Compound; System; Theory; Result
AlN model cluster Al(OH)2(H2O)-NH2 at the first transition state of its aluminum–nitrogen bond cleavage by HF in aqueous medium; "3 further explicit waters, etchant at 1 mol/L, a path on which the metal first binds the new group; at this point: Al-F forms and H transfer"; B3LYP-D4/C-PCM; "length of the Al–N bond to the leaving group 1.988 Å; imag. freq. (abs. value) 115 cm⁻¹; length of the forming Al–F bond 2.546 Å; angle between the incoming and leaving groups at the reaction center 173 °"
reaction intermediate for cleavage of the Al–N bond in Al(NH2)2(NH3)-NHAl(NH2)2(NH3) (AlN cluster model) by H3PO4 in aqueous solution; "3 further explicit waters, etchant at 1 mol/L, a path on which the metal first binds the new group; at this point: with the bond whole and a new group other than water on the metal"; B3LYP-D4/C-PCM; length of the Al–N bond to the leaving group 1.996 Å
an intermediate of the gas-phase ligand exchange Mo(N(CH3)2)4 + AlH3 → MoH(N(CH3)2)3 + AlH2(N(CH3)2); singlet, with both the old and the new bonds; ωB97X-V; "r(Al–N) for the bond made in the reaction 1.94 Å; Al-N Mayer bond order (bond formed by the reaction) 0.63"
product complex of the gas-phase ligand exchange Hf(N(CH3)2)4 + Al(CH3)2Cl → Hf(N(CH3)2)3Cl + Al(N(CH3)2)(CH3)2; spin singlet; ωB97X-D3(BJ); "r(Al–N) for the bond made in the reaction 1.94 Å; Al-N Mayer bond order (bond formed by the reaction) 0.59"